First-principles data

ωB97M-V//PBE0-D3(BJ) run on gas-phase reaction AlH2(iPr-amd) → AlH2(CH3) + CH3CH(CH3)NC(CH3)NCHCH3, iPr-amd: N,N'-diisopropylacetamidinate (remark: this method missed its lab check on main-group barriers; the saddle lies below the separated products; a bond opens before this saddle, over an unknown barrier) finished: ΔH‡_298 (single step) = 223.1 kJ mol⁻¹
ωB97M(2)//PBE0-D3(BJ) run on the gas-phase reaction SeH(NHtBu) → SeH(NH2) + Me2C=CH2 (remark: not checked against measurements) finished: ΔH^‡(298 K), single step = 276.9 kJ mol⁻¹
r²SCAN-D4//PBE0-D3(BJ) run on gas-phase reaction In(OEt)3 → InH(OEt)2 + MeCHO (remark: not checked against measurements) finished: ΔH^‡(298 K), single step = 112.2 kJ mol⁻¹
CCSD(T)//PBE0-D3(BJ) run on gas-phase reaction Si(nPr)Cl3 + H2O → SiCl3(OH) + C3H8 (remark: not checked against measurements; the barrier from the reactants' complex may be much higher) finished: one-step activation enthalpy at 298 K relative to the separated reactants = 196.7 kJ mol⁻¹
r²SCAN-D4//ωB97X-D3(BJ) run on gas-phase reaction CH3CH2SH + Si(OH)3(Si(OH)3) → SiH(OH)3 + Si(OH)3(SCH2CH3), second reactant: a molecular model of an oxygen vacancy, which is an Si-Si bond; surface modeled: silica (remark: not checked against measurements) finished: enthalpy of the singlet transition state relative to the separated reactants at 298 K = 156.2 kJ mol⁻¹
ωB97M-V//PBE0-D3(BJ) run on gas-phase reaction GeH3(NMe2) → GeH4 + MeN=CH2 (remark: not checked against measurements) finished: ΔH^‡(298 K), single step = 322.8 kJ mol⁻¹, single-step Gibbs free energy barrier at 298 K and 1 bar = 324 kJ mol⁻¹, single-step Gibbs free energy barrier at 500 K and 1 bar = 325 kJ mol⁻¹, single-step Gibbs free energy barrier at 700 K and 1 bar = 325 kJ mol⁻¹
r²SCAN-D4//ωB97X-D3(BJ) run on oxidative addition Ir(acac)(CO)2 (g) + SiH2Cl2 (g) → IrH(SiHCl2)(acac)(CO)2 (g), acac: acetylacetonate (remark: the same calculation in ωB97M-V missed its lab check on activation energies) finished: enthalpy of the singlet transition state relative to the separated reactants at 298 K = 40.7 kJ mol⁻¹
ωB97M-V//ωB97X-D3(BJ) run on gas-phase reaction HN(CH3)2 + Si(NH2)4 → NH3 + Si(NH2)3(N(CH3)2), second reactant: a molecular model of an amino group; surface modeled: silicon nitride (remark: not checked against measurements; part of the path wasn't followed, so the barrier may be higher) finished: enthalpy of the singlet transition state relative to the separated reactants at 298 K = 101.4 kJ mol⁻¹
PBE0-D3(BJ) run on gas-phase reaction GeBr4 + H2O → GeBr3(OH) + HBr (remark: not checked against measurements; the barrier from the reactants' complex may be much higher) finished: one-step activation enthalpy at 298 K relative to the separated reactants = 90.4 kJ mol⁻¹, S(TS) − ΣS(separated reactants) at 298 K and 1 bar, one step = -137 J/(mol K)
ωB97M-V//ωB97X-D3(BJ) run on gas-phase ligand-exchange reaction MoO2Br2 + SiH2Cl2 → MoH(O)2Br + SiHBrCl2 (remark: not checked against measurements) finished: enthalpy of the singlet transition state relative to the separated reactants at 298 K = 106.9 kJ mol⁻¹
PW6B95-D3(BJ)//ωB97X-D3(BJ) run on Ir(CO)4 + H2 abstraction channel of the gas-phase H + IrH(CO)4 reaction (remark: the same calculation in ωB97M-V missed its lab check on activation energies; strong spin-orbit coupling is left out) finished: enthalpic barrier at 298 K from infinitely separated reactants along the doublet reaction path = -1.8 kJ mol⁻¹
ωB97M-V//PBE0-D3(BJ) run on the gas-phase reaction BiH2(NEt2) → BiH3 + EtN=CHMe (remark: not checked against measurements) finished: ΔH^‡(298 K), single step = 244.4 kJ mol⁻¹, single-step Gibbs free energy barrier at 298 K and 1 bar = 245 kJ mol⁻¹, single-step Gibbs free energy barrier at 500 K and 1 bar = 244 kJ mol⁻¹, single-step Gibbs free energy barrier at 700 K and 1 bar = 243 kJ mol⁻¹
PW6B95-D3(BJ)//ωB97X-D3(BJ) run on the gas-phase ligand exchange TaBr5 + SiH2Cl2 → TaHBr4 + SiHBrCl2 (remark: not checked against measurements) finished: enthalpy of the singlet transition state relative to the separated reactants at 298 K = 53.7 kJ mol⁻¹
CCSD(T)//PBE0-D3(BJ) run on gas-phase reaction NbCl5 + H2 → NbHCl4 + HCl (remark: not checked against measurements) finished: one-step activation enthalpy at 298 K relative to the separated reactants = 109.9 kJ mol⁻¹
r²SCAN-D4//PBE0-D3(BJ) run on gas-phase reaction ZrCl3(NEt2) → ZrCl3(NHEt) + C2H4 (remark: not checked against measurements) finished: ΔH^‡(298 K), single step = 282.3 kJ mol⁻¹
CCSD(T)//PBE0-D3(BJ) run on the gas-phase reaction SbH2(OiPr) → SbH + iPrOH (remark: not checked against measurements; the products need a change of spin) finished: ΔH^‡(298 K), single step = 186.0 kJ mol⁻¹